Simulation summary

Formula & Space group & Case & Functional & Remark & Result \\
\hline
the aqueous cleavage of the Ge-O bond of Ge(OGeH3)2(OH)-OGeH3 (a cluster model of GeO2) by HF & - & 3 further explicit waters, etchant at 1 mol/L, associative path & ωB97M-V/SMD//B3LYP-D4 & this method missed its lab check; the change with temperature is unreliable & overall free-energy barrier ΔG‡ (80 °C, largest climb from the reactants or any earlier minimum) 56.7 kJ mol⁻¹; common logarithm of the transition-state theory (TST) rate per bond per second in 1 molar etchant at 80 °C 4.5 \\
gaseous SiH3(NHMe) & - & name: (methylamino)silane & binary-encounter-Bethe (BEB) theory on G0W0 levels//ωB97X-D3(BJ) & not checked against measurements & electron energy at the peak of the ionisation cross section 69 eV \\
a 5-atom Au cluster on bare RuAl(110) & - & unreacted with the surface & PBEsol & the same calculation in r2SCAN+rVV10 missed its lab check & heaped or upright minus flat-lying energy difference 0.29 eV \\
clean Nb(110) slab & - & etch step CHF3(g) → CHF (on 4 Nb) + 2 F (each on 3 Nb) (CHF3 breaking its C-F bond), lateral cell area of 1.23 nm² & transition-state theory on RPBE//r2SCAN+rVV10 & not checked against measurements & log10 r (r in s⁻¹ per free site) from the gas phase at 1 Torr, 25 °C -14.9; log10 r (r in s⁻¹ per free site) from the gas phase at 1 Torr, 250 °C -7.3; log10 r (r in s⁻¹ per free site) from the gas phase at 1 Torr, 600 °C -2.9 \\
otherwise H-covered Ge(001) with a (2×1) reconstruction & - & reaction CH2CH(CH3)2* → H* + CH2C(CH3)2(g) (β-hydride elimination; the group's β H atom goes to the Ge atom that bore the alkyl) at the two atoms of one dimer (Ge-CH2CH(CH3)2 and Ge-H), 2.56 nm² slab cell & r2SCAN+rVV10 & - & formed H-Ge bond length in the final state (FS) 1.54 Å \\
the reaction SiHCl3* → SiHCl2* + Cl* on Si-terminated NbSi2(10-12) precovered with 5.2 I per nm² & - & 1.53 nm² cell & RPBE//rev-vdW-DF2 & not checked against measurements; the surface itself rearranges & ΔE$_{rxn}$ (species adsorbed separately) -0.14 eV \\
HCl-modified a-HfO$_{2}$ (2.5 HCl per nm² added to the bare surface) & - & recoil ejection of Hf from the surface, surface-normal outward recoil, Hf with 5 Hf-O / 2 Hf-Cl bonds to the surface, 1.56 Å below the topmost atom, lateral cell 1.19 nm², 0 K & r2SCAN & a learned potential made the glass & mean Hf-O bond length between it and the substrate before the kick 2.10 Å; mean Hf-Cl bond length between it and the substrate before the kick 2.96 Å; initial Bader charge of the Hf recoil atom 2.57 e; mean Bader charge ⟨q_Cl⟩ of its bonding partners before the recoil -0.69 e; mean Bader charge ⟨q_O⟩ of its bonding partners before the recoil -1.30 e \\
beta-Ga2O3 & C2/m & Au on Ga's site, charge +1, spin 1/2, on the Ga site with 6 O at a mean 2.00 Å, about C1 symmetry, nucleus: O with 2 Ga at 1.84 to 1.93 Å and 1 Au at 2.18 Å, 2.18 Å from the atom with the most spin & HSE06 & - & a$_{iso}$(¹⁷O) -91.4 MHz; A$_{dip}$(¹⁷O) (A∥ = A$_{iso}$ + 2A_dip) -47.7 MHz; ¹⁷O C$_{Q}$ 6.58 MHz; asymmetry parameter η 0.50; net spin within the atom's Voronoi cell 0.286 electrons; s contribution to the site's PAW-sphere spin magnetisation 0.013 electrons \\
amorphous In-Ga-Zn-O (In:Ga:Zn = 1:2:1) & - & In atom (bonded to 5 O; 3.29 Å from the defect) at an O vacancy holding two H (charge 0; as two H on metals; the missing O was bonded to 2 In, 1 Ga and 1 Zn; nearest metals Zn at 2.1 Å, In at 2.2 Å, Ga at 2.3 Å, In at 2.4 Å and In at 3.3 Å) & HSE06 on r2SCAN geometries & such values missed their lab check, which had only other elements; a learned potential made the glass & indium-115 quadrupolar coupling C_Q 92 MHz \\
amorphous SiO2 with 4.1 OH per nm² & - & etch step (*O)2Si(OH)2 + HF(g) + NH3(g) → (*O)2SiF(OH) + H2O(g) + NH3(g) (HF replacing OH, with NH3 as the proton's relay), at a site where one Si atom starts bonded to O at 1.60, O at 1.63, O at 1.64, O at 1.64 Å, 1.45 nm² cell & r2SCAN+rVV10 & this method missed its lab check on barriers; one patch of a glass that a learned potential made; one site of one small amorphous model; the surface is metastable, as it has a lower form & activation energy from the adsorbed state 0.69 eV; E$_{TS}$ − E$_{separated}$ reactants -1.14 eV; reverse activation barrier relative to an intermediate 0.13 eV; overall activation barrier including product desorption (maximum energy increase from any state to a subsequent one) 1.58 eV \\
reaction Ti(CH3)2Cp2(g) + 2 SiHCl3(g) + 18 H2(g) → TiSi2(s) + 12 CH4(g) + 6 HCl(g) & - & - & optB88-vdW//rev-vdW-DF2 & this method missed its lab check, putting depositions too far uphill & ZPE-uncorrected reaction energy (electronic energies only) -7.98 eV; thermodynamic driving force as ΔG of reaction at 200 °C, each gas at 1 bar -4.67 eV; thermodynamic driving force as ΔG of reaction at 300 °C, each gas at 1 bar -4.48 eV; thermodynamic driving force as ΔG of reaction at 400 °C, each gas at 1 bar -4.22 eV \\
ZrSi2 & Cmcm & K on Si's site, the lowest of the inequivalent sites & RPBE on r2SCAN geometries & not checked against measurements & K impurity formation energy, referenced to bulk K and bulk Si 4.36 eV \\
a-Ta$_{2}$O$_{5}$ with 4.7 OH/nm² & - & reaction O-AlEt2* + H2O → O-AlEt(OH)* + C2H6 (co-reactant's ligand exchange; following O-H* + AlEt3 → O-AlEt2* + C2H6; the grafted Al is bonded to one O and one OH of the surface), 1.27 nm² slab cell & transition-state theory on r2SCAN+rVV10 & this method missed its lab check on barriers; a lower path may exist; one patch of a glass that a learned potential made & log k (base 10, s⁻¹) referenced to the adsorbed state, T = 400 °C 6.2 \\
reaction SiHCl3* → SiHCl2* + Cl* on Ni-terminated δ-Ni2Si(100) (axes b < a < c) precovered with 5.7 Cl per nm² & - & simulation cell of 1.05 nm² in the surface plane & RPBE//rev-vdW-DF2 & the barrier may be too high, as the path starts above the reactants' lowest state; the reactant is unbound in this method, so this means little & activation energy from the adsorbed reactant 0.96 eV \\
a-SiOₓ (x = 1.75, Si$_{40}$O$_{70}$ model) & - & one HF molecule, lowest-energy site in one cell, centered 2.53 Å from the nearest atom of the pristine glass, shortest contact H–O 1.64 Å & r2SCAN+rVV10 & not checked against measurements; the glass is a bond-switching model & E$_{sol}$ (vs. free gas, < 0 if bound) -0.58 eV; zero-point energy (ZPE) contribution to the energy of solution 0.08 eV \\
ZnInGaO4 & R3m & B on O's site, ordered model, (3 Ga + 1 Zn)-coordinated O site, charge +3, B relaxed off the site, like an interstitial beside a vacancy & r2SCAN + T-matrix & not checked against measurements; the defect's scattering is probably a little low; a charged defect's resonance can depend on the cell's size; the real, disordered material conducts heat much less well; its structure depends on the supercell's size & lowest phonon scattering resonance frequency (sharp or broad) from phase-shift analysis 2.4 THz \\
cyclo[C(CCH)CCHCHCH] adsorbed on the (211) face of Rh carrying an O precoverage of 15.0 per nm² & - & simulation cell of 1.07 nm² in the surface plane & r2SCAN+rVV10//rev-vdW-DF2 & the same calculation in rev-vdW-DF2 missed its lab check on clean surfaces; the surface itself rearranges; the search may have missed a lower arrangement of the layer; the slab's lower magnetic state isn't used & ΔE$_{f}$ [CH$_{4}$(g)/H$_{2}$(g) reference] 12.21 eV; weakening of adsorption relative to the clean surface (positive if weaker) 5.16 eV \\
anatase TiO2 & I41/amd & Mn on Ti's site, charge +1, spin 2, about Cs symmetry, nucleus: Ti with 6 O at 1.91 to 1.99 Å, 3.0 Å from the atom with the most spin & PBEsol on HSE06 geometries & hardly checked against measurements for such a metal; a lower, rearranged state exists; a state with opposed spins is lower; the ground state is unsure; not a gapped ground state in this method & ⁴⁷Ti isotropic hyperfine coupling constant -1.30 MHz; ⁴⁷Ti anisotropic hyperfine coupling b (A∥ = a + 2b) -0.20 MHz \\
molybdenum phosphide & P$\bar{6}$m2, #187 & WC-type phase, stretched in the [0001] direction under uniaxial stress conditions & r2SCAN & past the first instability in r2SCAN & d$_{min}$(Mo–P) at peak stress (neighbor pairs of the unstrained lattice) 2.74 Å; length of the longest original Mo–P bond at the stress maximum 2.74 Å \\
(111) facet of In$_{2}$O$_{3}$ in the bixbyite structure, hydroxylated to 3.4 bridging OH per nm² & - & surface O atom (bonded to 2 In, and to C of the adsorbate; 0.7 Å below the adsorbate-free surface's top heavy atom) beside intact adsorbed HCOOH, areal coverage of 0.56 per square nanometer & r2SCAN ΔSCF on r2SCAN+rVV10 geometries & at best metastable, as a reacted form is lower & O 1s binding energy (referenced to the vacuum level of the adsorbate-free surface, calibrated to one measured line) 535.27 eV; O 1s binding energy shift relative to the substrate peak 1.40 eV; initial-state contribution to the O 1s core-level shift relative to the substrate peak 0.61 eV; O 1s final-state shift vs. the substrate line 0.79 eV \\
Ta(110) with 3.3 Cl/nm² on the terrace & - & etch step *TaOCl2 + *Cl → TaOCl3(g) (the Ta is an adatom, and takes Cl from the terrace), lateral cell area of 1.23 nm² & r2SCAN+rVV10 & not checked against measurements & ΔE$_{rxn}$ including desorption of the products 5.08 eV; reaction energy to the adsorbed products, before desorption 0.90 eV; desorption energy of the product molecule 4.18 eV; reaction energy to the adsorbed product in its lowest form found 0.50 eV; desorption energy of the gaseous product relative to its most stable adsorbed state found 4.58 eV \\
an N vacancy with added H near the interface of SiO2 on the polar faces of Al0.25Ga0.75N & - & 1.3 Å into the Al0.25Ga0.75N from interface 1, the metal face, (0001), of Al0.25Ga0.75N against SiO2 & HSE06 & one site in one model; the passivant doesn't stay bonded at the defect; the defect moves or rebonds away from this site; its depth differs with its charge; this method missed its lab check & isotropic 69Ga hyperfine splitting constant of the atom bearing the most spin density, in the +3 charge state 3944.5 MHz \\
gas-phase silylation NbCp(CO)4 + SiH4 → Nb(SiH3)(CO)4 + CpH & - & - & r2SCAN-D4//ωB97X-D3(BJ) & not checked against measurements; an atom bridges the metal and another atom in the product & enthalpy change from reactants to products at 298 K 250.1 kJ mol⁻¹ \\
O interstitial near the SiO$_{2}$/4H-SiC(11$\bar{2}$0) interface & - & 1.7 Å into the 4H-SiC from interface 2, bonded to 3 Si at charge +2, bonded to 1 C + 1 Si at charge -2 & HISS & one site in one model; a metastable level in HSE06; includes a wider rearrangement of the stack; the defect moves or rebonds away from this site; not converged with the cell's size; the same calculation in HSE06 missed its lab check & E$_{t}$ − E$_{v}$ (+2/+1), 4H-SiC 1.70 eV \\
gas-phase dissociation Pt(MeCp)HMe2 → Pt(MeCp)HMe + CH3 & - & - & r2SCAN-D4//ωB97X-D3(BJ) & not checked against measurements & ΔE$_{diss}$(0 K) 2.15 eV \\
single-layer HfS$_{2}$ stacked on polar single-layer CuInP$_{2}$Se$_{6}$ & - & √3×√3 on 1×1, 30° twist, polar layer lattice-matched by strain, its polarization P directed toward HfS$_{2}$, contact at its Cu-side surface & HSE06 on r2SCAN+rVV10 geometries & not checked against measurements & theoretical bandgap 1.0 eV \\
aqueous oxidation of the Ge-H bond of Ge(SiH$_{3}$)$_{3}$-H (a SiGe cluster model) by H$_{2}$O$_{2}$ with NH$_{3}$ & - & 3 additional explicit water molecules, 1 M preassociated etchant, single-step oxidation & PBE0-D3(BJ)/SMD//B3LYP-D4 & this method missed its lab check; B3LYP-D4 and ωB97M-V disagree, so the saddle may be misplaced; ωB97M-V's barriers for Ge and SiGe are far above those from measured etch rates & overall free-energy barrier ΔG‡ (25 °C, largest climb from the reactants or any earlier minimum) 122.9 kJ mol⁻¹; log₁₀(k$_{TST}$/s⁻¹) per bond (25 °C, [preassociated etchant] = 1 M) -8.7 \\
reaction Ru(dmbd)(CO)$_{3}$* → Ru(CO)$_{3}$* + dmbd* on Ru(0001) precovered with 3.8 NH per nm² & - & 1.59 nm² cell, dmbd: 2,3-dimethylbutadiene & harmonic transition-state theory on rev-vdW-DF2 & this method missed its lab check on clean surfaces' barriers; a ligand is bound by another atom than usual; a lower path may have been missed; only an estimate, as no saddle converged; may be too fast, as any rise to the separated fragments isn't counted & log10 of the forward rate coefficient in s⁻¹ at 200 °C -5.7; log10 of the forward rate coefficient in s⁻¹ at 300 °C -2.3; log10 of the forward rate coefficient in s⁻¹ at 400 °C 0.0 \\
cubic scandia & Ia$\bar{3}$, #206 & Al at the Sc position complexed with F at the O position, +1 charge state, on the 6-fold coordinated Sc site (Sc–O = 2.12 Å) & r2SCAN & such values missed their lab check & O 1s binding energy shift relative to defect-free bulk in the initial-state approximation (single atom 4.1 Å from the defect centre) 0.36 eV; O 1s binding energy shift relative to defect-free bulk in the initial-state approximation (single atom 4.6 Å from the defect centre) 0.30 eV; O 1s binding energy shift relative to defect-free bulk in the initial-state approximation (single atom 4.9 Å from the defect centre) 0.31 eV \\
cubic SrTiO3 (Pm-3m) with W on 12.5% of the Ti sites (2.1×10²¹ cm⁻³) & - & periodic array of neutral dopants, at the undoped r2SCAN lattice, no spin-orbit coupling & HSE06 on r2SCAN geometries & not checked against measurements & second-lowest majority-spin W d conduction-band level, mean energy above the VBM 3.90 eV; E$_{min}$ − E$_{VBM}$ of the second-lowest majority-spin W d level in the conduction band 3.88 eV; top of the second-lowest spin-majority W d sub-band lying in the conduction band relative to the valence band maximum 3.92 eV; fractional occupancy of the second-lowest W d-derived level in the conduction band, majority spin 0.0 %; W-projected weight of the second-lowest majority-spin W d level within the conduction band 44 % \\
amorphous InZnO_x (In/Zn = 2/1) & - & O atom (bonded to 3 In and 1 Zn at 2.07 to 2.25 Å), pristine structure from quench run 3 & HSE06 on r2SCAN geometries & such values missed their lab check; a learned potential made the glass & ¹⁷O quadrupolar coupling constant C_Q -2.36 MHz \\
alpha-gallium(III) nitride & - & Pb at the Ga position, charge 0, spin 1/2, about C3v symmetry, nucleus: Ga with 4 N at 1.92 to 1.96 Å, 3.96 Å from the atom with the most spin, mean of 6 alike & HSE06 & the isotropic part lacks core polarization & smallest-magnitude principal value of the ⁶⁹Ga hyperfine tensor -17.5 MHz; intermediate-magnitude principal value of the ⁶⁹Ga hyperfine tensor -18.5 MHz; gallium-69 hyperfine parameter along the principal axis of strongest coupling -19.0 MHz \\